First-principles data

## MoTaN₂ (P3m1, #156), substitutional oxygen impurity at the nitrogen site (O_N) (site 2 of 4), 1 in 16
r2SCAN+rVV10 results
DOS within ~0.4 eV of EF: 0.314 states/eV per atom

## NiCoO2 (R-3m), Cu substituting for Co, 1 in 7
TPSS results
DOS within ~0.4 eV of EF: 0.569 states/eV per atom
spin polarization around the Fermi energy: -12.57 %
cell spin magnetic moment: 2.071 Bohr magnetons
maximum local spin moment: 0.688 Bohr magnetons

## NbTaP₂ (Imm2, #44)
GGA-PBEsol results
DOS within ~0.4 eV of EF: 0.277 states/eV per atom

## cubic Laves phase Ir₂Sr
r2SCAN meta-GGA results
DOS within ~0.4 eV of EF: 0.898 states/eV per atom

## V5Si3 (P63/mcm), neutral V vacancy (15-fold site), 32-atom cell
r2SCAN meta-GGA results
remark: doubtful: a missing or small moment may come from starting with too little spin, or none
DOS within ~0.4 eV of EF: 0.709 states/eV per atom

## L12-ordered AgCu₃
r2SCAN meta-GGA results
DOS within ~0.4 eV of EF: 0.298 states/eV per atom
polycrystalline shear modulus in the Voigt-Reuss-Hill approximation: 48.79 GPa
polycrystalline Young's modulus (Hill): 131.4 GPa
mixing enthalpy (reference states: Ag and Cu, both in space group Fm-3m): 101.2 meV/atom
Poisson's ratio (Hill): 0.347
polycrystalline longitudinal elastic wave velocity vl: 4.659 km s⁻¹

## SiGe5C4 (Cm)
r2SCAN meta-GGA results
DOS within ~0.4 eV of EF: 0.186 states/eV per atom

## CGeSi₆ (P3m1, #156)
GGA-PBE results
DOS within ~0.4 eV of EF: 0.106 states/eV per atom